DFT results

| Crystal | Space group | Theory | g(E_F) [per eV per atom] |
|---|---|---|---|
| Zn6GaAl5 | Cmmm | r²SCAN | 0.29 |
| SrCu₄Zn₈ | I4/mmm | r²SCAN | 0.40 |
| CrCo₂Pt₉ | P4/mmm | r²SCAN | 1.08 |
| ScMnGa | P6₃/mmc | r²SCAN | 0.65 |
| In₃SbSe₂ | I4/mmm | r²SCAN+rVV10 | 0.30 |
| B1 YSe | - | r²SCAN | 0.50 |
| Zr₂TaMn | P4mm | r²SCAN | 1.02 |
| K₂PaIr₃O₁₂ | C2 | r²SCAN | 0.19 |